bromine (Cmce) by MGGAC (remark: doubtful) -> mean electron effective mass 5.39 electron masses
calcium tin iodide CaSnI₄ (C2/m) by TASK -> mean electron effective mass 0.50 electron masses